Simulation summary

[harmonic transition-state theory on RPBE//rev-vdW-DF2] reaction Cu(hfac)2* → Cu(hfac)* + hfac* on Al-terminated θ-CuAl2(001) precovered with 21.9 Cu per nm², 1.83 nm² cell, hfac: hexafluoroacetylacetonate (remark: the surface itself rearranges; the layer rearranges into a lower form than its reference; it may split as it lands; counts from the reactant's rearranged layer; the layer is metastable; only an estimate, as no saddle converged; may be too fast, as any rise to the separated fragments isn't counted): log10(k_1/s⁻¹), forward step, T = 200 °C = 2.2, log10(k_1/s⁻¹), forward step, T = 300 °C = 3.9, log10(k_1/s⁻¹), forward step, T = 400 °C = 5.2
[harmonic transition-state theory on r2SCAN+rVV10//rev-vdW-DF2] the reaction NH3* → NH2* + H* on Ru(10-15) precovered with 1.2 dmbd per nm², 1.69 nm² cell, dmbd: 2,3-dimethylbutadiene (remark: the same calculation in rev-vdW-DF2 missed its lab check on clean surfaces' barriers): log10(k_1/s⁻¹), forward step, T = 200 °C = 5.7, log10(k_1/s⁻¹), forward step, T = 300 °C = 6.8, log10(k_1/s⁻¹), forward step, T = 400 °C = 7.6, log10 of the reverse rate constant in s⁻¹ at 300 °C, per site at unit coverages = -0.5
[harmonic transition-state theory on rev-vdW-DF2] the reaction SiH3N(CH3)2* → SiH2N(CH3)2* + H* on Si-terminated NiSi2(111) precovered with 1.7 PF3 per nm², 1.15 nm² cell (remark: this method missed its lab check on clean surfaces' barriers; an adsorbed state may be short-lived; the barrier may be too high, as the path starts above the reactants' lowest state; the saddle has no imaginary mode on a rigid slab; may be too fast, as any rise to the separated fragments isn't counted): log10(k_1/s⁻¹), forward step, T = 200 °C = 6.8, log10(k_1/s⁻¹), forward step, T = 300 °C = 7.7, log10(k_1/s⁻¹), forward step, T = 400 °C = 8.3
[harmonic transition-state theory on RPBE//rev-vdW-DF2] the reaction Mo((CH3)3CN)2(N(CH3)2)2* + O* → Mo(CH3C(CH2)(CH3)N)((CH3)3CN)(N(CH3)2)2* + OH* on Mo(321) precovered with 7.8 O per nm², 1.67 nm² cell (remark: the layer rearranges into a higher form than its reference, and a lower one may exist; it may split as it lands; may be too fast, as any rise to the separated fragments isn't counted): log10 of the site-normalized forward rate constant in s⁻¹ at unit coverages, 200 °C = -4.0, log10 of the site-normalized forward rate constant in s⁻¹ at unit coverages, 300 °C = -1.2, log10 of the site-normalized forward rate constant in s⁻¹ at unit coverages, 400 °C = 0.8
[harmonic transition-state theory on optB88-vdW//rev-vdW-DF2] reaction AlH3(N(CH3)3)* → AlH2(N(CH3)3)* + H* on Al-terminated Al3Ti(110) precovered with 3.6 CH3CH(CH3)O per nm², A = 1.4 nm² (remark: the same calculation in rev-vdW-DF2 missed its lab check on clean surfaces' barriers; the layer rearranges into a higher form than its reference, and a lower one may exist; may be too fast, as any rise to the separated fragments isn't counted): log10(k_1/s⁻¹), forward step, T = 200 °C = 13.0, log10(k_1/s⁻¹), forward step, T = 300 °C = 13.1, log10(k_1/s⁻¹), forward step, T = 400 °C = 13.1, log10(reaction probability per collision from the gas) at 300 °C, site blocking by the layer ignored = -0.1
[harmonic transition-state theory on r2SCAN+rVV10//rev-vdW-DF2] AlH2(hfac)* → AlH2* + hfac* on the Cu(111) surface, hfac: hexafluoroacetylacetonate (remark: the same calculation in rev-vdW-DF2 missed its lab check on barriers; a bond is so stretched that an adsorbate may be little more than its pieces; DFT didn't follow the whole path): log10(k_1/s⁻¹), forward step, T = 200 °C = -4.6, log10(k_1/s⁻¹), forward step, T = 300 °C = -1.4, log10(k_1/s⁻¹), forward step, T = 400 °C = 0.9
[harmonic transition-state theory on rev-vdW-DF2] loss of one Cl atom from adsorbed SiHCl to the Si/Ti-terminated Ti5Si3(0001) surface, leaving SiH* and Cl* (remark: this method missed its lab check on barriers; the program warned about an electronic state; no saddle, and the path may rise further): log10(k_1/s⁻¹), forward step, T = 200 °C = 11.4, log10(k_1/s⁻¹), forward step, T = 300 °C = 11.6, log10(k_1/s⁻¹), forward step, T = 400 °C = 11.8, log10 of the reverse rate constant in s⁻¹ at 300 °C, per site at unit coverages = 2.0
[harmonic transition-state theory on RPBE//rev-vdW-DF2] decomposition of Si2Cl6* to SiCl2SiCl3* + Cl* over silicon-terminated TaSi2(10-12) with preadsorbed iodine (5.2 atoms/nm²), A = 1.53 nm² (remark: the saddle has no imaginary mode on a rigid slab; may be too fast, as any rise to the separated fragments isn't counted; the reactant is unbound in this method, so this means little): log10(k_1/s⁻¹), forward step, T = 200 °C = -14.1, log10(k_1/s⁻¹), forward step, T = 300 °C = -9.7, log10(k_1/s⁻¹), forward step, T = 400 °C = -6.5
[harmonic transition-state theory on RPBE//rev-vdW-DF2] reaction Si2Cl6* → 2 SiCl3* on Si-terminated tetragonal MoSi2(112) precovered with 2.4 (CH3)3CN per nm², A = 1.65 nm² (remark: only an estimate, as no saddle converged; may be too fast, as any rise to the separated fragments isn't counted; the reactant is unbound in this method, so this means little): log10(k_1/s⁻¹), forward step, T = 200 °C = -10.1, log10(k_1/s⁻¹), forward step, T = 300 °C = -5.8, log10(k_1/s⁻¹), forward step, T = 400 °C = -2.8
[harmonic transition-state theory on rev-vdW-DF2] the reaction Al(CH3)* → Al* + CH3* on Al/Ni-terminated NiAl(110) precovered with 5.3 Al(CH3) per nm², 0.94 nm² cell (remark: this method missed its lab check on clean surfaces' barriers): log10(k_1/s⁻¹), forward step, T = 200 °C = -6.2, log10(k_1/s⁻¹), forward step, T = 300 °C = -2.9, log10(k_1/s⁻¹), forward step, T = 400 °C = -0.7, log10 of the reverse rate constant in s⁻¹ at 300 °C, per site at unit coverages = 8.9
[harmonic transition-state theory on optB88-vdW//rev-vdW-DF2] the reaction HfCl4* + SiI3* → HfCl3* + SiClI3* on Si-terminated HfSi(210) (axes b < c < a) (remark: the same calculation in rev-vdW-DF2 missed its lab check on barriers; an adsorbate has partly split; close to its periodic image, so may depend on the cell's size; the barrier may be too low, as DFT didn't follow the whole path; a much lower path may exist): log10 of the site-normalized forward rate constant in s⁻¹ at unit coverages, 200 °C = -7.2, log10 of the site-normalized forward rate constant in s⁻¹ at unit coverages, 300 °C = -3.8, log10 of the site-normalized forward rate constant in s⁻¹ at unit coverages, 400 °C = -1.4
[harmonic transition-state theory on optB88-vdW//rev-vdW-DF2] surface step Al(N(CH3)2)(CH3)* → Al(CH3)* + N(CH3)2* on ZrAl3(110) (D023 structure, Al-terminated) (remark: the same calculation in rev-vdW-DF2 missed its lab check on barriers): log10(k_1/s⁻¹), forward step, T = 200 °C = 5.6, log10(k_1/s⁻¹), forward step, T = 300 °C = 6.9, log10(k_1/s⁻¹), forward step, T = 400 °C = 7.9, log10 of the reverse rate constant in s⁻¹ at 300 °C, per site at unit coverages = 6.5
[harmonic transition-state theory on r2SCAN+rVV10//rev-vdW-DF2] the reaction CCHCHC* → 2 CHC* on Al/Ru-terminated RuAl(110) (remark: the same calculation in rev-vdW-DF2 missed its lab check on barriers; the slab's lower magnetic state isn't used): log10(k_1/s⁻¹), forward step, T = 200 °C = 2.2, log10(k_1/s⁻¹), forward step, T = 300 °C = 4.2, log10(k_1/s⁻¹), forward step, T = 400 °C = 5.6, log10 of the reverse rate constant in s⁻¹ at 300 °C, per site at unit coverages = 5.3
[harmonic transition-state theory on rev-vdW-DF2] reaction Rh(acac)(cod)* → Rh(cod)* + acac* on Rh(211), acac: acetylacetonate, cod: 1,5-cyclooctadiene (remark: this method missed its lab check on barriers; the barrier may be too low, as DFT didn't follow the whole path): log10(k_1/s⁻¹), forward step, T = 200 °C = 9.9, log10(k_1/s⁻¹), forward step, T = 300 °C = 10.3, log10(k_1/s⁻¹), forward step, T = 400 °C = 10.6, log10 of the reverse rate constant in s⁻¹ at 300 °C, per site at unit coverages = 2.7
[harmonic transition-state theory on r2SCAN+rVV10//rev-vdW-DF2] the reaction Ir(hfac)(CO)2* → Ir(CF3C(O)CC(CF3)O)(CO)2* + H* on Ir(211) precovered with 1.1 hfac per nm², 1.82 nm² cell, hfac: hexafluoroacetylacetonate (remark: the same calculation in rev-vdW-DF2 missed its lab check on clean surfaces' barriers; may be too fast, as any rise to the separated fragments isn't counted): log10(k_1/s⁻¹), forward step, T = 200 °C = -2.1, log10(k_1/s⁻¹), forward step, T = 300 °C = 0.5, log10(k_1/s⁻¹), forward step, T = 400 °C = 2.3, log10(reaction probability per collision from the gas) at 300 °C, site blocking by the layer ignored = 0.0
[harmonic transition-state theory on RPBE//rev-vdW-DF2] decomposition of surface-bound SiH2Cl2 to surface-bound SiH2Cl and Cl on Si-terminated Mo3Si(110) bearing an Cl precoverage of 8.9 per nm², A = 1.35 nm² (remark: it may split as it lands; the layer rearranges into a higher form than its reference, and a lower one may exist; DFT didn't follow the whole path; the reactant is unbound in this method, so this means little): log10(k_1/s⁻¹), forward step, T = 200 °C = -34.6, log10(k_1/s⁻¹), forward step, T = 300 °C = -26.7, log10(k_1/s⁻¹), forward step, T = 400 °C = -21.0